Simulation summary

CH3NC(CH3)NCHO* dissociation to CH3NC(CH3)NCO* + H* at the (111) surface of copper by rev-vdW-DF2 (remark: this method missed its lab check) → forward barrier Ea,fwd, referenced to the adsorbed reactant 1.25 eV
Ir(211): cyclo[C(CCH)CCHCHCH]* → cyclo[C(CCH)CCCHCH]* + H* by r2SCAN+rVV10//rev-vdW-DF2 (remark: the same calculation in rev-vdW-DF2 missed its lab check) → forward barrier Ea,fwd, referenced to the adsorbed reactant 1.48 eV
reaction cymene* → cyclo[C(C(CH3)2)CHCHC(CH3)CHCH]* + H* on Ru(10-11), cymene: p-cymene by r2SCAN+rVV10//rev-vdW-DF2 (remark: the same calculation in rev-vdW-DF2 missed its lab check) → forward barrier Ea,fwd, referenced to the adsorbed reactant 0.07 eV, TS energy vs. gas-phase reactant -3.39 eV
CoO* → Co* + O* on Co(0001) by RPBE//rev-vdW-DF2 (remark: the saddle has no imaginary mode on a rigid slab) → forward barrier Ea,fwd, referenced to the adsorbed reactant 0.07 eV
decomposition of surface-bound C2H6 to 2 surface-bound CH3 fragments on the Ni(111) facet by r2SCAN+rVV10//rev-vdW-DF2 (remark: the same calculation in rev-vdW-DF2 missed its lab check) → forward barrier Ea,fwd, referenced to the adsorbed reactant 2.25 eV, TS energy vs. gas-phase reactant 1.95 eV
the reaction Rh(acac)(cod)* → Rh(cod)* + acac* on Rh(111), acac: acetylacetonate, cod: 1,5-cyclooctadiene by optB88-vdW//rev-vdW-DF2 (remark: the same calculation in rev-vdW-DF2 missed its lab check) → forward barrier Ea,fwd, referenced to the adsorbed reactant 0.36 eV, TS energy vs. gas-phase reactant -2.38 eV
the reaction Ru(dmbd)(CO)3* → Ru(dmbd)(CO)2* + CO* on Al-terminated RuAl(100), dmbd: 2,3-dimethylbutadiene by rev-vdW-DF2 (remark: this method missed its lab check) → forward barrier Ea,fwd, referenced to the adsorbed reactant 0.72 eV, TS energy vs. gas-phase reactant -0.57 eV
CHC* dissociation to C2* + H* at the (111) surface of molybdenum by optB88-vdW//rev-vdW-DF2 (remark: the same calculation in rev-vdW-DF2 missed its lab check) → forward barrier Ea,fwd, referenced to the adsorbed reactant 0.48 eV